First-principles data

We ran r²SCAN on Sr3Ag4Sn4 (Immm) and found that its formation energy is -0.46 eV per atom.
When Sr7CdTi12O32 (Cm) is calculated with HSE, the formation energy is -3.15 eV per atom.
We ran r²SCAN on Sc3ZrBN3 (Pm-3m) and found that its formation energy is -1.52 eV per atom.
We ran r²SCAN on LaCu4Al6 (P-6m2) and found that its formation energy is -0.37 eV per atom.
When GeSb4Se8 (F-43m) is calculated with r2SCAN+rVV10, the formation energy is -0.26 eV per atom.
When Fe53As (R32) is calculated with r²SCAN, the formation energy is 0.13 eV per atom.
When Cu2Ga2TeS3 (C2) is calculated with r2SCAN+rVV10, the formation energy is -0.58 eV per atom.
When Ca3CePt4 (I4/mmm) is calculated with r²SCAN, the formation energy is -1.01 eV per atom.